[harmonic transition-state theory on RPBE//rev-vdW-DF2] reaction Ir(C2H4)2(acac)* → Ir(CH3C(O)CC(CH3)O)(C2H4)2* + H* on Ir(211) precovered with 1.6 acac per nm², 1.82 nm² cell, acac: acetylacetonate (remark: the layer has a lower arrangement that the search missed; the layer rearranges into a higher form than its reference, and a lower one may exist; the search may have missed a lower arrangement of the layer; may be too fast, as any rise to the separated fragments isn't counted; the reactant is unbound in this method, so this means little): log10(k_1/s⁻¹), forward step, T = 200 °C = -0.5, log10(k_1/s⁻¹), forward step, T = 300 °C = 1.6, log10(k_1/s⁻¹), forward step, T = 400 °C = 3.2
[harmonic transition-state theory on rev-vdW-DF2] the reaction HCOOH* → CHOH* + O* on Ru(0001) precovered with 2.0 CH2CHCHCH2 per nm², 1.02 nm² cell (remark: this method missed its lab check on clean surfaces' barriers): log10(k_1/s⁻¹), forward step, T = 200 °C = 4.1, log10(k_1/s⁻¹), forward step, T = 300 °C = 5.6, log10(k_1/s⁻¹), forward step, T = 400 °C = 6.6
[harmonic transition-state theory on RPBE//rev-vdW-DF2] reaction Hacac* → acac* + H* on Al-terminated Ni2Al3(10-11), Hacac: acetylacetone (enol), acac: acetylacetonate: log10(k_1/s⁻¹), forward step, T = 200 °C = 2.6, log10(k_1/s⁻¹), forward step, T = 300 °C = 4.5, log10(k_1/s⁻¹), forward step, T = 400 °C = 5.8, 300 °C reverse rate constant per site at unit coverages, log10(k/s⁻¹) = -2.4, common logarithm of the reaction probability per molecule striking the surface from the gas at 300 °C = -2.5
[harmonic transition-state theory on rev-vdW-DF2] RhO(CH2CHCH2)(ads) → RhO(ads) + CH2CHCH2(ads) on Rh(100) (remark: this method missed its lab check on barriers): log10(k_1/s⁻¹), forward step, T = 200 °C = 10.0, log10(k_1/s⁻¹), forward step, T = 300 °C = 10.5, log10(k_1/s⁻¹), forward step, T = 400 °C = 11.0, 300 °C reverse rate constant per site at unit coverages, log10(k/s⁻¹) = 10.1
[harmonic transition-state theory on rev-vdW-DF2] AlCl4* → AlCl3* + Cl* step on Al-terminated D0₂₃-ZrAl3(110) (remark: this method missed its lab check on barriers; no saddle was found on the path): log10(k_1/s⁻¹), forward step, T = 200 °C = 13.0, log10(k_1/s⁻¹), forward step, T = 300 °C = 13.1, log10(k_1/s⁻¹), forward step, T = 400 °C = 13.1, 300 °C reverse rate constant per site at unit coverages, log10(k/s⁻¹) = 9.1
[harmonic transition-state theory on RPBE//rev-vdW-DF2] MoCl5* → MoCl4* + Cl* on Si-terminated tetragonal MoSi2(112) with 4.8 Cl/nm² preadsorbed, A = 1.24 nm² (remark: the surface itself rearranges; the layer rearranges into a higher form than its reference, and a lower one may exist; it may split as it lands; may be too fast, as any rise to the separated fragments isn't counted; the reactant is unbound in this method, so this means little): log10(k_1/s⁻¹), forward step, T = 200 °C = 7.7, log10(k_1/s⁻¹), forward step, T = 300 °C = 8.6, log10(k_1/s⁻¹), forward step, T = 400 °C = 9.3
[harmonic transition-state theory on RPBE//rev-vdW-DF2] H elimination from Mo((CH3)3CN)2(N(CH3)2)2* to Mo(CH3C(CH2)(CH3)N)((CH3)3CN)(N(CH3)2)2* + H* on the Mo(321) slab precovered by 5.4 CO species per nm², A = 1.67 nm² (remark: may be too fast, as any rise to the separated fragments isn't counted; the reactant is unbound in this method, so this means little): log10(k_1/s⁻¹), forward step, T = 200 °C = 6.7, log10(k_1/s⁻¹), forward step, T = 300 °C = 7.8, log10(k_1/s⁻¹), forward step, T = 400 °C = 8.6
[harmonic transition-state theory on optB88-vdW//rev-vdW-DF2] reaction Ni(tmeda)Cl2* → Ni(CH3N(CH3)CH2CHN(CH3)CH3)Cl2* + H* on Al-terminated NiAl(100), tmeda: tetramethylethylenediamine (remark: the same calculation in rev-vdW-DF2 missed its lab check on barriers; the barrier may be far too high, as the path may not begin at the reactant's lowest pose; it probably has a faster way to split): log10(k_1/s⁻¹), forward step, T = 200 °C = 0.9, log10(k_1/s⁻¹), forward step, T = 300 °C = 3.4, log10(k_1/s⁻¹), forward step, T = 400 °C = 5.1, 300 °C reverse rate constant per site at unit coverages, log10(k/s⁻¹) = -1.3, common logarithm of the reaction probability per molecule striking the surface from the gas at 300 °C = 0.0
[harmonic transition-state theory on optB88-vdW//rev-vdW-DF2] reaction cyclo[CCCH2CHCHCHCHCH]* → cyclo[CCCH2CCHCHCHCH]* + H* on Al/Cu-terminated θ-CuAl2(101) (remark: the same calculation in rev-vdW-DF2 missed its lab check on barriers): log10(k_1/s⁻¹), forward step, T = 200 °C = -3.4, log10(k_1/s⁻¹), forward step, T = 300 °C = -0.5, log10(k_1/s⁻¹), forward step, T = 400 °C = 1.6, 300 °C reverse rate constant per site at unit coverages, log10(k/s⁻¹) = 5.9
[harmonic transition-state theory on r2SCAN+rVV10//rev-vdW-DF2] the reaction Ni(tmeda)(CH3)Cl* + H* → Ni(tmeda)Cl* + CH4* on Ni(111), tmeda: tetramethylethylenediamine (remark: the same calculation in rev-vdW-DF2 missed its lab check on barriers; only an estimate, as no saddle converged; further bonds break past the saddle): common logarithm of the rate constant of the forward reaction in s⁻¹ per site, at 200 °C and unit coverages = 5.8, common logarithm of the rate constant of the forward reaction in s⁻¹ per site, at 300 °C and unit coverages = 7.1, common logarithm of the rate constant of the forward reaction in s⁻¹ per site, at 400 °C and unit coverages = 8.0, 300 °C reverse rate constant per site at unit coverages, log10(k/s⁻¹) = -1.8
[harmonic transition-state theory on RPBE//rev-vdW-DF2] elementary step CH2NH* → CHNH* + H* on the Al/Cu-terminated η2-CuAl(001) surface, with cell axes ordered b < c < a: log10(k_1/s⁻¹), forward step, T = 200 °C = 7.3, log10(k_1/s⁻¹), forward step, T = 300 °C = 8.4, log10(k_1/s⁻¹), forward step, T = 400 °C = 9.1, 300 °C reverse rate constant per site at unit coverages, log10(k/s⁻¹) = 10.3, common logarithm of the reaction probability per molecule striking the surface from the gas at 300 °C = 0.0
[harmonic transition-state theory on rev-vdW-DF2] bond-breaking step that turns adsorbed CHOH into adsorbed COH plus hydrogen adatom on Hf/N-terminated HfN(100) (remark: this method missed its lab check on barriers): log10(k_1/s⁻¹), forward step, T = 200 °C = 1.6, log10(k_1/s⁻¹), forward step, T = 300 °C = 3.5, log10(k_1/s⁻¹), forward step, T = 400 °C = 4.8, 300 °C reverse rate constant per site at unit coverages, log10(k/s⁻¹) = 6.0
[harmonic transition-state theory on r2SCAN+rVV10//rev-vdW-DF2] elementary step Ta(CH3O)5(ad) → Ta(CH3O)4(ad) + CH3O(ad) on ε-TaN(10-11) terminated by N atoms (remark: the same calculation in rev-vdW-DF2 missed its lab check on barriers): log10(k_1/s⁻¹), forward step, T = 200 °C = 7.6, log10(k_1/s⁻¹), forward step, T = 300 °C = 8.5, log10(k_1/s⁻¹), forward step, T = 400 °C = 9.1, 300 °C reverse rate constant per site at unit coverages, log10(k/s⁻¹) = -3.6, common logarithm of the reaction probability per molecule striking the surface from the gas at 300 °C = 0.0
[harmonic transition-state theory on r2SCAN+rVV10//rev-vdW-DF2] splitting of Si3H8* into SiH3SiH2* and SiH3* on the silicon-terminated (111) face of CoSi2 already carrying 5.4 adsorbed cobalt atoms per square nanometer, A = 1.12 nm² (remark: the same calculation in rev-vdW-DF2 missed its lab check on clean surfaces' barriers; may include the slab's own magnetism; a pose with a barely broken bond is lower; an adsorbed state may be short-lived; it may split as it lands; the program warned about an electronic state; the path may rise further; only an estimate, as no saddle converged): log10(k_1/s⁻¹), forward step, T = 200 °C = 9.7, log10(k_1/s⁻¹), forward step, T = 300 °C = 10.3, log10(k_1/s⁻¹), forward step, T = 400 °C = 10.7
[harmonic transition-state theory on optB88-vdW//rev-vdW-DF2] elementary step cyclo[CH2CH2CH2CH2CH2CH2]* → cyclo[CH2CH2CH2CH2CH2CH]* + H* on Si-terminated C49 TiSi2(021), axes a < c < b (remark: the same calculation in rev-vdW-DF2 missed its lab check on barriers): log10(k_1/s⁻¹), forward step, T = 200 °C = -1.7, log10(k_1/s⁻¹), forward step, T = 300 °C = 0.8, log10(k_1/s⁻¹), forward step, T = 400 °C = 2.5, 300 °C reverse rate constant per site at unit coverages, log10(k/s⁻¹) = -1.9, common logarithm of the reaction probability per molecule striking the surface from the gas at 300 °C = -10.3
[harmonic transition-state theory on r2SCAN+rVV10//rev-vdW-DF2] the reaction PtF6* → PtF5* + F* on Si-terminated PtSi(011) (axes b < a < c) precovered with 3.8 CH3 per nm², 1.58 nm² cell (remark: the same calculation in rev-vdW-DF2 missed its lab check on clean surfaces' barriers; an adsorbed state may be short-lived; it may split as it lands; no saddle, as the path falls straight to the products; may be too fast, as any rise to the separated fragments isn't counted; further bonds break past the saddle): log10(k_1/s⁻¹), forward step, T = 200 °C = 13.0, log10(k_1/s⁻¹), forward step, T = 300 °C = 13.1, log10(k_1/s⁻¹), forward step, T = 400 °C = 13.1
[harmonic transition-state theory on rev-vdW-DF2] the reaction C2* → 2 C* on Ru/Si-terminated CsCl-type RuSi(110) precovered with 12.3 Si per nm², 0.97 nm² cell (remark: this method missed its lab check on clean surfaces' barriers; the surface itself rearranges; the saddle has no imaginary mode on a rigid slab): log10(k_1/s⁻¹), forward step, T = 200 °C = -2.0, log10(k_1/s⁻¹), forward step, T = 300 °C = 0.6, log10(k_1/s⁻¹), forward step, T = 400 °C = 2.5
[harmonic transition-state theory on optB88-vdW//rev-vdW-DF2] reaction Hf(CH3O)(MeCp)* → Hf(CH3O)* + (MeCp)* on Si-terminated HfSi(210) (axes b < c < a) (remark: the same calculation in rev-vdW-DF2 missed its lab check on barriers; DFT didn't follow the whole path): log10(k_1/s⁻¹), forward step, T = 200 °C = -7.9, log10(k_1/s⁻¹), forward step, T = 300 °C = -4.2, log10(k_1/s⁻¹), forward step, T = 400 °C = -1.7, 300 °C reverse rate constant per site at unit coverages, log10(k/s⁻¹) = 9.3
[harmonic transition-state theory on r2SCAN+rVV10//rev-vdW-DF2] SiCH3* → CH3* + Si* on Pt(111) (remark: the same calculation in rev-vdW-DF2 missed its lab check on barriers): log10(k_1/s⁻¹), forward step, T = 200 °C = -4.7, log10(k_1/s⁻¹), forward step, T = 300 °C = -1.7, log10(k_1/s⁻¹), forward step, T = 400 °C = 0.4, 300 °C reverse rate constant per site at unit coverages, log10(k/s⁻¹) = 4.6
[harmonic transition-state theory on optB88-vdW//rev-vdW-DF2] Me-amd* + BH* formation from BHN(C(CH3)(NCH3))(CH3)* on a (0001)-oriented Co surface, Me-amd: N,N'-dimethylacetamidinate (remark: the same calculation in rev-vdW-DF2 missed its lab check on barriers): log10(k_1/s⁻¹), forward step, T = 200 °C = 5.3, log10(k_1/s⁻¹), forward step, T = 300 °C = 6.9, log10(k_1/s⁻¹), forward step, T = 400 °C = 8.0, 300 °C reverse rate constant per site at unit coverages, log10(k/s⁻¹) = 9.3
[harmonic transition-state theory on r2SCAN+rVV10//rev-vdW-DF2] MoO2Br2(a) → MoOBr2(a) + O(a) on Si-terminated Mo3Si(110) predosed to a coverage of 17.7 Mo atoms/nm², A = 1.35 nm² (remark: the same calculation in rev-vdW-DF2 missed its lab check on clean surfaces' barriers; it may split as it lands; the barrier may be too high, as the path starts above the reactants' lowest state; may be too fast, as any rise to the separated fragments isn't counted): log10(k_1/s⁻¹), forward step, T = 200 °C = 7.5, log10(k_1/s⁻¹), forward step, T = 300 °C = 8.3, log10(k_1/s⁻¹), forward step, T = 400 °C = 9.0
[harmonic transition-state theory on optB88-vdW//rev-vdW-DF2] reaction Ti(CH3NCH2)(N(CH3)2)Cl2* → Ti(N(CH3)2)Cl2* + CH3NCH2* on Si/Ti-terminated Ti5Si3(0001) (remark: the same calculation in rev-vdW-DF2 missed its lab check on barriers; the program warned about an electronic state): log10(k_1/s⁻¹), forward step, T = 200 °C = 11.7, log10(k_1/s⁻¹), forward step, T = 300 °C = 11.9, log10(k_1/s⁻¹), forward step, T = 400 °C = 12.0, 300 °C reverse rate constant per site at unit coverages, log10(k/s⁻¹) = 2.6
[harmonic transition-state theory on optB88-vdW//rev-vdW-DF2] reaction Ru(tmm)(CO)3* → Ru(tmm)(CO)2* + CO* on Al-terminated RuAl(100) precovered with 5.0 C2H5 per nm², 1.61 nm² cell, tmm: trimethylenemethane (remark: the same calculation in rev-vdW-DF2 missed its lab check on clean surfaces' barriers; DFT didn't follow the whole path; may be too fast, as any rise to the separated fragments isn't counted): log10(k_1/s⁻¹), forward step, T = 200 °C = -11.7, log10(k_1/s⁻¹), forward step, T = 300 °C = -7.9, log10(k_1/s⁻¹), forward step, T = 400 °C = -5.3, log10 of the reactive uptake coefficient at 300 °C, excluding site blocking by the layer = -20.7